First-principles data

At the rVV10 level, the point defect Bi_Se in 2H-niobium diselenide (P63/mmc) (substituted fraction x = 1/36) (remark: doubtful: the cells may differ in a second way, such as a distortion that only some of them made, so their differences needn't come from the stated change) shows a density of states within about 0.4 eV of the Fermi energy of 0.733 states/eV per atom.
According to PBEsol, Mg1 Ni2 P2 (I4/mmm) has a formation energy from the elements of -0.6 eV per atom.
At the r²SCAN level, the point defect Zn_Ti^0 in Ga1 Hf1 Ti1 Zn1 (I-4m2) (vs. pure elements, 32 atoms/cell) shows a formation enthalpy of 0.6 eV.
At the r²SCAN level, the (110) surface plane of ordered Ba0.5Ca0.5Au (P4/mmm) (t_film = 5.3 Å) shows a density of states within about 0.2 eV of the Fermi energy of 0.703 states/eV per atom.
At the MS1 level, the (10-10) surface plane of rhombohedral trinickel diselenide (R32) (t_film = 5.1 Å) shows a vacuum work function of 4.8 eV.
At the PBEsol level, the point defect W_Ge^0 in Ge1 W3 (Pm-3n) (W-rich case, periodic cell with 32 atoms) shows a formation enthalpy of 0.7 eV.
According to r²SCAN, a thin (10-10)-oriented layer of Pt1 Sr1 Zn1 (about 12 Å thick, orientation given in the ordered crystal's axes, with lanthanum in place of the outermost strontium) has a vacuum work function of 2.4 eV.
At the HSEsol level, Ga1 Pd4 Sn3 Y2 (C222) shows a density of states within about 0.4 eV of the Fermi energy of 0.399 states/eV per atom.
According to HSE06, the (100) surface plane of Au1 Pd8 (I4/mmm) (t_film = 4.1 Å) has a vacuum work function of 4.5 eV.
At the LDA level, a 2D sheet of F2 O3 Te2 (P-1) (2 layers thick) shows an electron affinity (EA) of 4.0 eV.
According to r²SCAN, Cs2FeH4 (I4/mmm) has an a of 6.489 angstrom, a unit cell dimension c of 8.142 angstrom, a ρ_calc of 3.155 g/cc, a mean NN distance of 2.059 angstrom and a mean separation ⟨d⟩ between cesium and its 8 closest neighbors of 3.139 angstrom.
According to r²SCAN, the (100) surface plane of Ba1 Fe1 Mn1 P2 (I-4m2) (t_film = 5.7 Å) has a net magnetization of 1.1 μB per atom.
According to HSE06, SnMoS2Se2 (P1) has a density of states within about 0.4 eV of the Fermi energy of 0.236 states/eV per atom.
At the r²SCAN level, the point defect Cl_S in Al1 Cu3 S4 (I-42m) (substituted fraction x = 1/16) shows an a of 5.237 angstrom, a unit cell dimension c of 10.59 angstrom, an average nearest-neighbor distance at the 4-coordinate dopant site of 2.567 angstrom and a relative variation of the volume per atom of 1.371 %.
According to PBEsol, the (001) surface plane of Ge3 La1 Y1 (Cmcm) (t_film = 4.0 Å) has a calculated E_gap of 0.0 eV.
According to PBEsol, Ta substituting for Nb in NbFeIr2 (P4/mmm) (1 in 8) has a density of states within about 0.4 eV of the Fermi energy of 0.769 states/eV per atom, a DOS spin polarization near E_F of -30.03 %, a net spin magnetic moment per cell of 7.679 Bohr magnetons and a largest atomic spin magnetic moment of 1.221 Bohr magnetons.
At the r²SCAN level, the point defect Cu_i^0 in uranium dioxide (Fm-3m) (supercell of 24 atoms) shows a net spin magnetic moment per cell of 15 Bohr magnetons and a largest atomic spin magnetic moment of 1.965 Bohr magnetons.
According to LDA, Ge substituting for Te (3-fold site) in SnSb2Te4 (R-3m) (1 in 16) has a calculated energy gap between occupied and unoccupied states of 0.000 eV.
According to r²SCAN+SOC, the point defect Sb_Si in Ir1 Si1 Ta1 (Pnma) (substituted fraction x = 1/8) (remark: doubtful: it includes the strain energy of another functional's geometry) has a ΔE_sub of 3.0 eV.
At the AM05 level, the (100) surface of Ti2PdNi2 (P4/mbm) (10.1 Å film) shows a vacuum work function of 3.4 eV.
According to PET-MAD-S 1.6 (machine-learned potential), the (100) surface plane of Al1 Ge1 Sc1 (P4/nmm) (t_film = 15.4 Å) has a surface energy σ of 1.2 J/m².
At the HSE06 level, the (100) surface plane of Co2 Ga5 Sr1 (Immm) (t_film = 4.0 Å) shows a density of states within about 0.2 eV of the Fermi energy of 0.356 states/eV per atom.
According to HSE03, the (11-20) surface plane of C1 Mo2 Ta1 (P63/mmc) (t_film = 7.5 Å) has a calculated E_gap of 0.0 eV.
At the r²SCAN+D3(BJ) level, Cl substituting for O (site 1 of 6) in TaNbO5 (C2) (1 in 20) shows a ΔE_sub of 4.3 eV.